Simulation summary

r²SCAN predicts that Mo₄AlGeC₂ (P-6m2) has an energy of formation of -0.10 eV/atom. r²SCAN gives CsK2PdF5 (P4/mbm) an electron mass (along c) of 8.0 m_e. r²SCAN predicts that Sn-119 Mossbauer data on Ni₃Sn₄ (C2/m) has a mean isomer shift against CaSnO3 or SnO2 of 1.92 mm/s. r²SCAN+rVV10 gives AsPSe4 (C2/c) a hole mass (at 4° from a) of 0.40 m_e, a hole mass (along b) of 0.79 m_e and a hole mass (at 4° from the normal to the ab plane) of 1.2 m_e. r²SCAN gives Mn₂₄Fe₅ (Fmm2) a mean Bader charge (Mn) of 0.00 e and a mean Bader charge (Fe) of -0.02 e. r²SCAN predicts that CaCuAg₂Al₂ (Cmmm) has an energy of formation of -0.27 eV/atom. r²SCAN predicts that CaZn₂Ti₂O₇ (Imm2) has a r2SCAN gap without the coupling of 3.06 eV. r²SCAN gives CrCoRh2 (I4/mmm) a states at the Fermi level per eV per atom of its element (Cr 3d) of 0.67, a states at the Fermi level per eV per atom of its element (Co 3d) of 0.68 and a states at the Fermi level per eV per atom of its element (Rh 4d) of 0.55. r²SCAN gives SrTh(PO₄)₂ (C2) an electron density of states mass of 22 m_e, an effective density of conduction states at 300 K of 2.7e+21 per cm³, a distance to the next conduction band of 0.01 eV, a hole mass of 2.8 m_e, a hole density of states mass of 3.0 m_e and an effective density of valence states at 300 K of 1.3e+20 per cm³. r²SCAN+rVV10 predicts that Cs₂Pr₂PaS₆ (C2/m) has a sizes of spin moments without 4f moments (with spin-orbit coupling, Pa) of 0.86 μB and a net spin moment without 4f moments (with spin-orbit coupling) of 0.95 μB per formula unit. r²SCAN+rVV10 gives Ba₆Sb₂PN (P2₁/c) a bulk over shear modulus of 2.35, a longitudinal sound speed of 3.30 km/s, a transverse sound speed of 1.72 km/s, a mean sound speed of 1.92 km/s, a Debye temperature of 171 K and a minimum lattice thermal conductivity of 0.33 W/(m K). r²SCAN+U gives FeSnWO₆ (C2/c) an electrons per atom (filled shells, Fe 3d) of 6.1, a band centre from the valence band top (filled shells, Fe 3d) of -3.60 eV, an electrons per atom (filled shells, Sn 5s) of 0.6, a band centre from the valence band top (filled shells, Sn 5s) of -8.36 eV, an electrons per atom (filled shells, Sn 5p) of 0.8 and a band centre from the valence band top (filled shells, Sn 5p) of -5.97 eV. HSE gives CsBaTmCl6 (P-31c) (remark: 4f levels left out) a theoretical band gap of 6.82 eV. r²SCAN gives Ni₂ZnGa₂ (P-3m1) an interband ε2 (0.5 eV) of 33, an interband ε2 (0.75 eV) of 22, an interband ε2 (1 eV) of 13, an interband ε2 (1.25 eV) of 16, an interband ε2 (1.5 eV) of 16 and an interband ε2 (2 eV) of 9.3. HSE gives Sr₄N₂Cl₅ (Immm) a theoretical band gap of 1.51 eV. r²SCAN gives Rb₃MgH₅ (I4/mcm) a field gradient Vzz (Mg) of -0.66 ×10²¹ V/m², a field gradient's asymmetry (Mg) of 0.00, a quadrupole coupling size (Mg) of 3.16 MHz and a highest NQR line (Mg) of 0.947 MHz. r²SCAN predicts that Sc₂FeAuC (P4/mmm) has a log moment slope with log volume of 1.01 and a hydrostatic bulk modulus of 129 GPa. r²SCAN predicts that Ca₃Cu₆As₅ (Pmmn) has a states at the Fermi level per eV per atom of its element (Ca 3d) of 0.14, a states at the Fermi level per eV per atom of its element (Cu 3d) of 0.15, a states at the Fermi level per eV per atom of its element (As 4s) of 0.020 and a states at the Fermi level per eV per atom of its element (As 4p) of 0.44. r²SCAN gives Al₂SiS (I-42d) an energy of formation of -0.44 eV/atom. r²SCAN gives CsMg₂Zn₂P₃ (P-4m2) a distance to the next valence band of 0.00 eV. r²SCAN gives rubidium hexafluorostannate(IV) (Rb₂SnF₆) (P-3m1) a field gradient Vzz (Rb) of -0.70 ×10²¹ V/m², a field gradient's asymmetry (Rb) of 0.00, a quadrupole coupling size (Rb) of 2.27 MHz, a highest NQR line (Rb) of 1.14 MHz, a field gradient Vzz (Sn) of 3.33 ×10²¹ V/m² and a field gradient's asymmetry (Sn) of 0.00. r²SCAN predicts that Hf₅In₃ (P4/mmm) has a volume of 21.9 Å³/atom. r²SCAN predicts that BaSr₂LaIn₄ (R-3m) has a colour CIELAB (L*) of 84, a colour CIELAB (a*) of -2, a colour CIELAB (b*) of 3 and a colour CIELAB (C*) of 4. r²SCAN gives V₅Mn₄Pd (P4/mmm) a permittivity at 633 nm (ε1) of 2.2 and a permittivity at 633 nm (ε2) of 20. r²SCAN gives Ti₃CoRh₂ (P4/mmm) a log moment slope with log volume of 1.19 and a hydrostatic bulk modulus of 189 GPa. r²SCAN predicts that BaPt₃As (Cmcm) has a mean Bader basin volume (Ba) of 22.2 Å³, a mean Bader basin volume (Pt) of 21.2 Å³ and a mean Bader basin volume (As) of 16.2 Å³. r²SCAN+U gives V₃O₃(PO₄)₂ (P2₁/c) an energy above hull of 39 meV/atom and a density of 3.24 g/cm³. r²SCAN predicts that ScCr₂Ga₄ (I4/mmm) has a states at the Fermi level per eV per atom of its element (Sc 3d) of 0.69, a states at the Fermi level per eV per atom of its element (Cr 3d) of 0.37, a states at the Fermi level per eV per atom of its element (Ga 4s) of 0.043 and a states at the Fermi level per eV per atom of its element (Ga 4p) of 0.14. r²SCAN gives NbIr₈ (I4/mmm) a width of hyperbolic range of 0.00 eV and a mean interband ε2 from 800 to 2500 nm of 76. r²SCAN gives KHf₄CN₄ (R-3m) an interband ε2 (3 eV) of 3.1 and an interband ε2 (5 eV) of 6.0. r²SCAN+U predicts that AgFeSi₂O₆ (C2/c) has a bulk modulus of 135 GPa. r²SCAN predicts that Ir-193 Mossbauer data on CoIr₆Pt (C2/m) has a mean isomer shift against Ir metal of 0.10 mm/s.